[DFT-r2SCAN] cubic ZnTe, point defect As_Te, charge -1: diagonal element of the isotropic on-site force-constant matrix of As = 10.7 eV/Å²